Simulation summary

## α-cristobalite SiO2(101) with 4.9 single silanols per nm², band of the Si-O stretch of OH bonded to Si (mixed with the motion of the slab's own bonds; the higher in wavenumber of 2 such; one mode per cell) at the reacting site after the step O-H* + HfCp(NMe2)3 → O-Hf(C5H5)(NMe2)2* + HNMe2, 1.6 nm² cell
r2SCAN+rVV10 results
remark: not checked against measurements; the product may have lower forms
infrared intensity (per cell, field normal to the surface): 87 km/mol